| Formula | Space group | Theory | Result |
|---|---|---|---|
| orthorhombic Ti12Hg7Sr5O36 | Imm2, No. 44 | r²SCAN | calculated Kane energy EP of the lowest direct interband transition 0.05 eV |
| cubic Ga2RhTc | Fm-3m, No. 225 | r²SCAN | calculated band-gap energy 0.00 eV |